Ce₈Re₁₃B₁₂ (space group No. 166) was studied in r2SCAN, where its real part of the dielectric constant at a wavelength of 633 nm equals 4.0 and its ε2 at 633 nm equals 27.
CaHfSb₂ (space group No. 166) was studied in r2SCAN+rVV10, where its real part of the dielectric constant at a wavelength of 633 nm equals 0.66 and its ε2 at 633 nm equals 9.6.
Sr₄Ir₂In₃ (space group No. 12) was studied in r2SCAN, where its real part of the dielectric constant at a wavelength of 633 nm equals -4.0 and its ε2 at 633 nm equals 13.
IrCu4Zn (space group Cmmm) was studied in r2SCAN, where its real part of the dielectric constant at a wavelength of 633 nm equals -4.5 and its ε2 at 633 nm equals 26.
Within r2SCAN, Pd3Zn (space group Pm-3m) is found to have a real part of the dielectric constant at a wavelength of 633 nm of -8.9 and an ε2 at 633 nm of 19.
TaCo₄B₂ (space group No. 65) was studied in r2SCAN, where its real part of the dielectric constant at a wavelength of 633 nm equals -5.8 and its ε2 at 633 nm equals 23.
Within r2SCAN, Cu₅Al₃ (space group No. 65) is found to have a real part of the dielectric constant at a wavelength of 633 nm of 3.6 and an ε2 at 633 nm of 25.
Pd₅CdP (space group No. 123) was studied in r2SCAN, where its real part of the dielectric constant at a wavelength of 633 nm equals -4.8 and its ε2 at 633 nm equals 22.
Within r2SCAN, MoFeCo₆ (space group No. 123) is found to have a real part of the dielectric constant at a wavelength of 633 nm of -9.6 and an ε2 at 633 nm of 40.
Within r2SCAN, Y₃BC₃ (space group No. 63) is found to have a real part of the dielectric constant at a wavelength of 633 nm of 5.6 and an ε2 at 633 nm of 8.3.
LiPd5Tl2 (space group I4/mmm) was studied in r2SCAN, where its real part of the dielectric constant at a wavelength of 633 nm equals -11 and its ε2 at 633 nm equals 19.
ScZr₂Cu (space group No. 71) was studied in r2SCAN, where its real part of the dielectric constant at a wavelength of 633 nm equals -3.8 and its ε2 at 633 nm equals 20.
Hf₄GeAs (space group No. 124) was studied in r2SCAN, where its real part of the dielectric constant at a wavelength of 633 nm equals 5.4 and its ε2 at 633 nm equals 19.
Within r2SCAN, Y₅RhIn₂ (space group No. 55) is found to have a real part of the dielectric constant at a wavelength of 633 nm of -3.7 and an ε2 at 633 nm of 17.
CrMnCo₂ (space group No. 123) was studied in r2SCAN, where its real part of the dielectric constant at a wavelength of 633 nm equals 8.9 and its ε2 at 633 nm equals 20.
Within r2SCAN, Co₄PdSe₈ (space group No. 216) is found to have a real part of the dielectric constant at a wavelength of 633 nm of 6.6 and an ε2 at 633 nm of 14.
Within r2SCAN, MgCu2-type NdPt₂ is found to have a real part of the dielectric constant at a wavelength of 633 nm of 2.4 and an ε2 at 633 nm of 33.
Within r2SCAN+rVV10, K₂SrZnBi₂ (space group No. 26) is found to have a real part of the dielectric constant at a wavelength of 633 nm of 18 and an ε2 at 633 nm of 11.
β-LiAg (space group No. 221) was studied in r2SCAN, where its real part of the dielectric constant at a wavelength of 633 nm equals -21 and its ε2 at 633 nm equals 5.1.
Within r2SCAN, Zr₆BAs₂ (space group No. 189) is found to have a real part of the dielectric constant at a wavelength of 633 nm of 0.31 and an ε2 at 633 nm of 26.
Tb₄FeGa₁₂ (space group No. 229) was studied in r2SCAN, where its real part of the dielectric constant at a wavelength of 633 nm equals -3.9 and its ε2 at 633 nm equals 27.
Y₂CoCdC (space group No. 123) was studied in r2SCAN, where its real part of the dielectric constant at a wavelength of 633 nm equals 3.3 and its ε2 at 633 nm equals 15.
Within r2SCAN, Ca₃Cu₄Al₄ (space group No. 217) is found to have a real part of the dielectric constant at a wavelength of 633 nm of -9.4 and an ε2 at 633 nm of 21.
PtSe (space group No. 166) was studied in r2SCAN+rVV10, where its real part of the dielectric constant at a wavelength of 633 nm equals 2.8 and its ε2 at 633 nm equals 18.
Ag₈In₂Al (space group No. 12) was studied in r2SCAN, where its real part of the dielectric constant at a wavelength of 633 nm equals -14 and its ε2 at 633 nm equals 15.
SrIrIn3 (space group P21/m) was studied in r2SCAN, where its real part of the dielectric constant at a wavelength of 633 nm equals -4.1 and its ε2 at 633 nm equals 14.
Within r2SCAN, Sc₅CuAu₄ (space group No. 123) is found to have a real part of the dielectric constant at a wavelength of 633 nm of -3.2 and an ε2 at 633 nm of 5.9.
Zr2Ag4Zn3 (space group Fmmm) was studied in r2SCAN, where its real part of the dielectric constant at a wavelength of 633 nm equals -3.9 and its ε2 at 633 nm equals 16.
ordered ZrSb₀.₅As₀.₂₅P₀.₂₅ (space group No. 164) was studied in r2SCAN, where its real part of the dielectric constant at a wavelength of 633 nm equals 3.9 and its ε2 at 633 nm equals 17.
Within r2SCAN+rVV10, InBi (space group P63mc) is found to have a real part of the dielectric constant at a wavelength of 633 nm of 19 and an ε2 at 633 nm of 19.
Within r2SCAN, BaNi₂Sb₂ (space group No. 11) is found to have a real part of the dielectric constant at a wavelength of 633 nm of -1.3 and an ε2 at 633 nm of 8.1.
Within r2SCAN, Nb₂FePt (space group No. 123) is found to have a real part of the dielectric constant at a wavelength of 633 nm of -2.9 and an ε2 at 633 nm of 25.